First-principles data

Formula & Space group & System & Method & Result \\
\hline
Cu$_2$CdSiTe$_2$S$_2$ & Fmm2, no. 42 & p-type conduction & HSE06 + spin-orbit coupling & peak thermoelectric power factor per relaxation time at 300 K for a thermopower magnitude of 100 μV/K or more 18 ×10¹⁰ W/(m K² s) \\
BaZnSn & P6$_3$/mmc, no. 194 & - & r2SCAN & high-frequency edge of the phonon DOS 175 cm-1; average phonon frequency 99 cm-1; Debye temperature Θ$_D$ based on the mean phonon frequency ⟨ω⟩ 189 K; largest gap in the phonon spectrum 16 cm-1; zero-point energy 18.3 meV/atom; specific isochoric heat capacity c$_v$ at T = 298 K 0.228 J/g·K \\
CaMg$_{14}$FeO$_{16}$ & Pmmm, no. 47 & - & r²SCAN+U and HSE06 & highest polar longitudinal optical phonon frequency 724 cm-1 \\
SrLaMgTaO$_6$ & Pc, no. 7 & - & r2SCAN & optical dielectric constant 4.17; ionic dielectric constant 20.3; optical index n 2.04; birefringence δ 0.025; reflectance in the transparent region below the gap 0.117; electronic polarisability 15.6 Å³ per formula unit \\
RbBiS2 & R-3m & at 300 K & r²SCAN+rVV10 & κ$_L$ along a 1.8 W/m·K; κ$_{ph}$ ∥ b 1.8 W/m·K; κ$_L$ along c 1.4 W/m·K \\
V$_7$S$_8$ & P-1, no. 2 & - & r2SCAN & vibrational Helmholtz free energy at 50 K 45 meV/atom; vibrational Helmholtz free energy at 100 K 44 meV/atom; vibrational Helmholtz free energy at 200 K 33 meV/atom; vibrational Helmholtz free energy at 298 K 12 meV/atom; vibrational Helmholtz free energy at 600 K -91 meV/atom; vibrational Helmholtz free energy at 1000 K -287 meV/atom \\
pyrite-type cadmium peroxide & - & p-type conduction & r²SCAN + spin-orbit coupling & Seebeck coefficient (1e+18 cm⁻³ doping, 300 K) 618 μV/K; Seebeck coefficient (1e+19 cm⁻³ doping, 300 K) 421 μV/K; Seebeck coefficient (1e+20 cm⁻³ doping, 300 K) 232 μV/K; Seebeck coefficient (1e+21 cm⁻³ doping, 300 K) 91 μV/K \\
NiCrO4 & Cmcm & - & r²SCAN+U and HSE06 & strongest IR peak position 799 cm-1; intensity of the strongest IR band 1538 km/mol; total integrated IR intensity 3892 km/mol; highest polar longitudinal optical phonon frequency 1024 cm-1 \\